Computed values

Compound & Space group & System & Method & Remark & Formation energy [eV/atom] \\
\hline
SrCr$_{0.5}$W$_{0.5}$O$_{4}$ & I4$_{1}$/a & substitutionally disordered alloy & r²SCAN & - & -2.7 \\
MgAl$_{0.25}$V$_{1.75}$O$_{4}$ & I4$_{1}$/a & substitutionally disordered alloy & r²SCAN+U & - & -2.8 \\
LaSmNBr$_{3}$ & C2/m & - & r²SCAN+rVV10 & - & -2.2 \\
C$_{10}$H$_{8}$CoN$_{6}$O$_{4}$S$_{2}$ & P$\bar{1}$ & - & r²SCAN+rVV10 & - & 0.0 \\
Eu$_{2}$TeBr$_{2}$ & R$\bar{3}$m & - & r²SCAN+rVV10 & - & -2.1 \\
Ba$_{2}$Zn$_{2}$F$_{9}$ & Pnma & - & r²SCAN & - & -3.2 \\
V$_{3}$Si$_{0.5}$Ir$_{0.5}$ & Pm$\bar{3}$n & substitutionally disordered alloy & r²SCAN & - & -0.5 \\
ordered Hg$_{0.25}$Cd$_{0.75}$Te & P$\bar{4}$3m & - & r²SCAN+rVV10 & - & -0.4 \\
Zn$_{0.5}$Ti$_{0.5}$NiSb & F$\bar{4}$3m & substitutionally disordered alloy & r²SCAN & - & -0.5 \\
ZrTaSi & I4/mcm & substitutionally disordered alloy & r²SCAN & - & -0.7 \\
Sn0.756Ca0.244Te & Fm-3m & random alloy & r²SCAN+rVV10 & - & -0.7 \\
Ca$_{2}$Ga$_{2}$O$_{5}$ & Ima2 & - & r²SCAN & - & -2.6 \\
ordered GeSe$_{0.75}$S$_{0.25}$ & Pmn2$_{1}$ & - & r²SCAN & - & -0.2 \\
CoZrF$_{6}$ & R$\bar{3}$m & - & r²SCAN+U & - & -3.4 \\
Ni1.5Co0.5GeO4 & Fd-3m & random alloy & r²SCAN+U & - & -1.6 \\
C12H9InO6 & Pmc21 & - & r²SCAN+rVV10 & - & -0.5 \\
ScSbSe$_{3}$ & P2$_{1}$/m & - & r²SCAN+rVV10 & - & -1.1 \\
Zn$_{2}$MoO$_{4}$(Se$_{0.7}$Te$_{0.3}$O$_{3}$) & P2$_{1}$ & substitutionally disordered alloy & r²SCAN & - & -1.6 \\
NaPbYO3 & P21/m & - & r²SCAN+rVV10 & - & -2.4 \\
ZnO0.933S0.067 & P63mc & random alloy & r²SCAN & - & -1.6 \\
Zn2SnGeAs4 & I-4 & - & r²SCAN & - & -0.2 \\
NbCoP & Pnma & - & r²SCAN & - & -0.9 \\
Ru$_{0.75}$Ta$_{1.25}$O$_{5}$ & C2/c & substitutionally disordered alloy & r²SCAN & - & -2.3 \\
Cr$_{0.375}$Ni$_{0.625}$O & Fm$\bar{3}$m & substitutionally disordered alloy & r²SCAN+U & The cell didn't keep the structure that is given, since it was strained by 10%, so its values are those of a distorted form & -1.4 \\